PBEsol on rescaled r2SCAN geometries run on Si2V (space group P6222), interstitial C atom (C_i), under 1 bar each of CH4 and H2, if no compound forms (remark: not checked against measurements) finished: log₁₀ solubility of C (C/host atomic ratio) at 100 °C = -44.4, log₁₀ solubility of C (C/host atomic ratio) at 400 °C = -22.5, log₁₀ solubility of C (C/host atomic ratio) at 800 °C = -12.1